| formula | symmetry | system | functional | remark | result |
|---|---|---|---|---|---|
| 4H-SiC | P63mc | P on Si's site next to interstitial O, 4H polytype, charge +1, on the Si site with 4 C at 1.88 to 1.89 Å and the C site with 4 Si at 1.88 to 1.90 Å, atom: P with 4 C at 1.78 to 1.82 Å, part of the defect | PBEsol ΔSCF on r²SCAN geometries | such values missed their lab check, which had only other elements | P 2p core-level binding energy shift relative to substitutional P on the Si site in charge state +1 -0.18 eV |
| indium(III) phosphide | - | O-for-P substitution (O_P), charge +1, atom: P with 4 In at 2.56 to 2.59 Å, 4.1 Å from the defect | r²SCAN ΔSCF | such values missed their lab check, which had only other elements; one k-point can split like atoms by about 0.3 eV | P 2p XPS chemical shift relative to the defect-free host 0.26 eV; initial-state component of the phosphorus 2p XPS chemical shift, referenced to the defect-free host 0.28 eV; final-state relaxation contribution to the P 2p BE shift from the perfect-lattice value -0.02 eV |